Computed values

[HSE06 hybrid DFT] chalcopyrite CuAlSe2, Se_i: transition level above valence band (0/-2) = 2.02 eV, transition level below conduction band (0/-2) = 0.26 eV
[HSE06 hybrid DFT] α-quartz SiO2, H_i: transition level above valence band (+1/-1) = 5.08 eV, transition level below conduction band (+1/-1) = 2.73 eV
[r2SCAN with HSE06 band edges] Mg2ZnS3 in Cc, H_i: transition level above valence band (+1/-1) = 2.32 eV, transition level below conduction band (+1/-1) = 1.78 eV
[r2SCAN+rVV10 with HSE06 band edges] InGeTe3 in P-31m, Br_Te (remark: further charges may be stable): transition level above valence band (+1/-1) = 0.94 eV, transition level below conduction band (+1/-1) = 0.11 eV
[DD-RSH-CAM] Mg2C in Fm-3m, V_C (remark: further charges may be stable): transition level above valence band (+2/+1) = 1.48 eV, transition level below conduction band (+2/+1) = 0.07 eV, transition level above valence band (+1/0) = 1.53 eV, transition level below conduction band (+1/0) = 0.02 eV
[HSE06 hybrid DFT] Ba3As14 in P21/c, O_As, 4e Wyckoff site, (x, y, z) = (0.39, 0.56, 0.82) (remark: further charges may be stable): transition level above valence band (+1/-1) = 0.92 eV, transition level below conduction band (+1/-1) = 0.84 eV
[r2SCAN+rVV10 with HSE06 band edges] SrAs in P-62m, S_As, Wyckoff position 4h (1/3, 2/3, 0.21) (remark: further charges may be stable): transition level above valence band (0/-1) = 0.21 eV, transition level below conduction band (0/-1) = 0.45 eV
[r2SCAN with HSE06 band edges] Ruddlesden-Popper K3Zn2F7, S_F, 4e Wyckoff site, (x, y, z) = (0, 0, 0.31) (remark: further charges may be stable): transition level above valence band (+1/0) = 1.76 eV, transition level below conduction band (+1/0) = 4.87 eV, transition level above valence band (0/-1) = 3.36 eV, transition level below conduction band (0/-1) = 3.27 eV